Computed values

Crystal  System  Method  Remark  ¹¹⁵In C_Q [MHz]  Electric field gradient asymmetry parameter
amorphous ternary oxide containing indium and zinc in a mole ratio of 5 to 1  In atom (bonded to 5 O at 2.02 to 2.23 Å), undefected host, quenched structure no. 6  r²SCAN  such values missed their lab check, which had only other elements; a learned potential made the glass  165  0.84